Calculated properties

With B2GP-PLYP-D3(BJ)//ωB97X-D3(BJ), we obtain for the gas-phase dissociative ionization e⁻ + Cu(acac)(thf) → Cu(acac)⁺ + THF + 2 e⁻ (acac: acetylacetonato, thf: tetrahydrofuran) (remark: not checked against measurements; the double hybrid and the other functionals disagree) a thermochemical threshold at 0 K of 9.36 eV.